DFT results

- cubic NbBaO<sub>3</sub>, spin-orbit: if heavy: r2SCAN meta-GGA logarithmic average phonon frequency ω<sub>log</sub> 38.2 meV, electron–phonon coupling constant times mean square phonon energy (r2SCAN, including any spin–orbit correction) 474 meV²
- BeRu<sub>2</sub>Si (Fm-3m), spin-orbit: if heavy: r2SCAN meta-GGA logarithmic average phonon frequency ω<sub>log</sub> 22.3 meV, r2SCAN London penetration depth λ<sub>L</sub> in the clean limit, including any SOC correction 29 nm, coherence length ξ of the defect-free superconductor from r2SCAN, with any correction for spin-orbit interaction 721 nm, r2SCAN pairing gap variation over the Fermi surface, with spin-orbit correction if any 72 %, electron–phonon coupling constant times mean square phonon energy (r2SCAN, including any spin–orbit correction) 324 meV²